Computed values

- CH₃CHCH(ads) on NiAl(110) with Al/Ni termination: rev-vdW-DF2 q_Bader(ads) -0.86 e, ΔΦ_ads at an area of 0.94 nm² per adsorbate -0.53 eV, ω_max of the adsorbate (harmonic) 3003 cm-1
- CHC adsorbate on Ir(211): rev-vdW-DF2 q_Bader(ads) -0.51 e, ΔΦ_ads at an area of 1.09 nm² per adsorbate -0.19 eV, ω_max of the adsorbate (harmonic) 2990 cm-1
- CH₃C(CH)O(ads) on TiN(100) with N/Ti termination: rev-vdW-DF2 q_Bader(ads) -1.02 e, ΔΦ_ads at an area of 1.07 nm² per adsorbate 0.46 eV, ω_max of the adsorbate (harmonic) 3037 cm-1
- adsorbed H₂ on Ru(0001) with preadsorbed C₂H₅ at 5.9 per nm², 1.02 nm² cell: rev-vdW-DF2 (remark: a stray imaginary mode, so a lower structure may lie near; an adsorbed state may be short-lived) q_Bader(ads) 0.00 e, work function shift upon adsorption 0.00 eV, ω_max of the adsorbate (harmonic) 4277 cm-1
- Ni(dmap) adsorbed on Ni/Si-terminated NiSi(111), dmap: 1-dimethylamino-2-propoxide: rev-vdW-DF2 q_Bader(ads) -0.81 e, ΔΦ_ads at an area of 1.16 nm² per adsorbate -1.14 eV, ω_max of the adsorbate (harmonic) 3044 cm-1
- MoO₂Br on Si-terminated tetragonal MoSi₂(112) with 12.1 preadsorbed O atoms per nm², 1.24 nm² cell: rev-vdW-DF2 (remark: the surface itself rearranges; the layer has a lower arrangement that the search missed; may include a further rebuilding of the surface) q_Bader(ads) -0.76 e, work function shift upon adsorption 0.04 eV, ω_max of the adsorbate (harmonic) 1000 cm-1
- H₂ adsorbed on a bare AlN(101̄0) slab, coverage 1.08 per nm², intact: r²SCAN+rVV10 (remark: at best metastable, as a reacted form is lower in r2SCAN+rVV10) total Bader charge summed over the adsorbate atoms, net of nuclear charge -0.05 e, vacuum level shift upon adsorption -0.19 eV
- SiH₂Cl₂ adsorbed on a bare GaN(101̄0) slab, coverage 1.01 per nm², intact: r²SCAN+rVV10 (remark: at best metastable, as a reacted form is lower in r2SCAN+rVV10) total Bader charge summed over the adsorbate atoms, net of nuclear charge 0.05 e, vacuum level shift upon adsorption -0.96 eV
- MoO₂F adsorbed on C-precovered Mo(110) with 7.1 C atoms per nm², 1.12 nm² cell: rev-vdW-DF2 (remark: the surface itself rearranges; the layer has a lower arrangement that the search missed; the search may have missed a lower arrangement of the layer; may include a further rebuilding of the surface) q_Bader(ads) -0.71 e, work function shift upon adsorption 0.83 eV, ω_max of the adsorbate (harmonic) 651 cm-1
- O adatom on freestanding monolayer MoS₂, coverage 0.72 per nm²: r²SCAN+rVV10 total Bader charge summed over the adsorbate atoms, net of nuclear charge -1.22 e, vacuum level shift upon adsorption 0.28 eV, modulus of the adsorbate's Hirshfeld-projected spin magnetic moment 0.00 μB
- H₂S adsorbate on Si(111) with a complete Si–Cl termination layer, coverage 0.87 per nm², intact: r²SCAN+rVV10 total Bader charge summed over the adsorbate atoms, net of nuclear charge 0.01 e, vacuum level shift upon adsorption 0.31 eV
- AlH₂(ads) on RhAl(110) with Al/Rh termination: rev-vdW-DF2 q_Bader(ads) 0.86 e, ΔΦ_ads at an area of 1.01 nm² per adsorbate -0.05 eV, ω_max of the adsorbate (harmonic) 1883 cm-1
- Ti(CH3NCH2)(N(CH3)2)3 adsorbed on Si-terminated C49-TiSi2(021) (axes a < c < b): rev-vdW-DF2 q_Bader(ads) -1.25 e, ΔΦ_ads at an area of 1.9 nm² per adsorbate -1.24 eV, ω_max of the adsorbate (harmonic) 3032 cm-1
- AlHMe2 adsorbed on amorphous SiO2 with 4.1 OH per nm², coverage 0.69 per nm², intact: r²SCAN+rVV10 (remark: one small patch, and a learned potential made the glass; the surface is metastable, as it has a lower form; at best metastable, as a reacted form is lower in r2SCAN+rVV10) total Bader charge summed over the adsorbate atoms, net of nuclear charge 0.07 e, vacuum level shift upon adsorption 0.47 eV
- OH adsorbed on a bare Cu₂O(111) slab, coverage 0.81 per nm², intact: r²SCAN+rVV10 (remark: the gap nearly closes, so it's sensitive to the cell and method; distant slab atoms move, so it may depend on the cell's size; the surface is metastable, as it has a lower form) total Bader charge summed over the adsorbate atoms, net of nuclear charge -0.56 e, vacuum level shift upon adsorption -0.01 eV, modulus of the adsorbate's Hirshfeld-projected spin magnetic moment 0.10 μB
- TiCl₄ on unpassivated, bare Ta(110), coverage 0.81 per nm², intact: r²SCAN+rVV10 total Bader charge summed over the adsorbate atoms, net of nuclear charge -1.99 e, Δφ upon adsorption -1.02 eV
- AlMe2(OiPr) adsorbed on bare Rh(111), coverage 1.01 per nm², intact: r²SCAN+rVV10 (remark: partly dissociated, with a bond stretched by over 18%; at best metastable, as a reacted form is lower in r2SCAN+rVV10) total Bader charge summed over the adsorbate atoms, net of nuclear charge 0.52 e, Δφ upon adsorption -0.89 eV
- Mo(C₆H₆)₂ on β-Si₃N₄(0001) with 6.0 F and 6.0 NH per nm², coverage 0.67 per nm², intact: r²SCAN+rVV10 total Bader charge summed over the adsorbate atoms, net of nuclear charge 0.04 e, vacuum level shift upon adsorption -0.16 eV
- ScI₂ on a ScSi(010) surface terminated by both Sc and Si atoms (indexed with c < a < b): rev-vdW-DF2 q_Bader(ads) -0.37 e, ΔΦ_ads at an area of 1.16 nm² per adsorbate 0.72 eV, ω_max of the adsorbate (harmonic) 244 cm-1
- ZrCl₄ on non-crystalline Al₂O₃ with 7.2 F per nm², coverage 0.90 per nm², intact: r²SCAN+rVV10 (remark: one small patch, and a learned potential made the glass; the surface is metastable, as it has a lower form; a bond of the surface opens) total Bader charge summed over the adsorbate atoms, net of nuclear charge -0.04 e, vacuum level shift upon adsorption 0.28 eV
- AlMe3 adsorbed on bare monoclinic HfO2(-111), coverage 0.76 per nm², intact: r²SCAN+rVV10 total Bader charge summed over the adsorbate atoms, net of nuclear charge 0.13 e, vacuum level shift upon adsorption 0.23 eV
- GaEt3 adsorbed on bare Co(0001), coverage 1.19 per nm², intact: r²SCAN+rVV10 (remark: at best metastable, as a reacted form is lower in r2SCAN+rVV10) total Bader charge summed over the adsorbate atoms, net of nuclear charge -0.28 e, Δφ upon adsorption -0.84 eV, modulus of the adsorbate's Hirshfeld-projected spin magnetic moment 0.06 μB
- OH adsorbed on Si-terminated CoSi2(111) precovered with 16.1 Si per nm², 1.12 nm² cell: rev-vdW-DF2 q_Bader(ads) -0.80 e, work function shift upon adsorption -0.15 eV, ω_max of the adsorbate (harmonic) 3689 cm-1
- SiH₂Cl₂ adsorbed on the hydroxylated (0001) surface of wurtzite ZnO with 5.6 bridging OH per nm², coverage 0.92 per nm², intact: r²SCAN+rVV10 (remark: the slab has an unscreened polarization field; at best metastable, as a reacted form is lower in r2SCAN+rVV10; a bond of the surface opens) total Bader charge summed over the adsorbate atoms, net of nuclear charge 0.07 e, vacuum level shift upon adsorption 1.75 eV
- TaF₅/cubic TaN(100) adsorption system (bare surface, distorted), coverage 0.65 per nm², intact: r²SCAN+rVV10 (remark: distant slab atoms move, so it may depend on the cell's size; the thin slab distorts; the surface is metastable, as it has a lower form) total Bader charge summed over the adsorbate atoms, net of nuclear charge -1.09 e, Δφ upon adsorption 0.91 eV
- Mo(NH)(OH)Cl₂ on β-Mo₂N(001) with both Mo and N atoms in the terminating layer: rev-vdW-DF2 (remark: the program warned about an electronic state) q_Bader(ads) -1.24 e, ΔΦ_ads at an area of 1.08 nm² per adsorbate -0.11 eV, ω_max of the adsorbate (harmonic) 3587 cm-1
- XeF₂ on hydroxylated bixbyite Y₂O₃(111) with 3.1 bridging OH per nm², coverage 0.52 per nm², intact: r²SCAN+rVV10 (remark: at best metastable, as a reacted form is lower in r2SCAN+rVV10) total Bader charge summed over the adsorbate atoms, net of nuclear charge -0.11 e, vacuum level shift upon adsorption 0.00 eV
- TiHBr3 adsorbed on Al-terminated Al3Ti(110): rev-vdW-DF2 q_Bader(ads) -1.55 e, ΔΦ_ads at an area of 1.4 nm² per adsorbate 0.28 eV, ω_max of the adsorbate (harmonic) 1334 cm-1
- atomic O adsorbed on hydroxylated anatase TiO2(001), with 4.7 terminal OH per nm², coverage 0.78 per nm²: r²SCAN+rVV10 (remark: the real surface's reconstruction is left out; a bond of the surface opens) total Bader charge summed over the adsorbate atoms, net of nuclear charge -0.68 e, vacuum level shift upon adsorption 0.03 eV, modulus of the adsorbate's Hirshfeld-projected spin magnetic moment 0.00 μB
- CoCp(CO)2 adsorbed on amorphous InGaZnO4 with 6.9 OH per nm², coverage 0.86 per nm², intact: r²SCAN+rVV10 (remark: one small patch, and a learned potential made the glass; the surface is metastable, as it has a lower form) total Bader charge summed over the adsorbate atoms, net of nuclear charge 0.05 e, vacuum level shift upon adsorption -0.59 eV
- CH₂CC adsorbate on W(110): rev-vdW-DF2 q_Bader(ads) -1.49 e, ΔΦ_ads at an area of 1.14 nm² per adsorbate -0.11 eV, ω_max of the adsorbate (harmonic) 3070 cm-1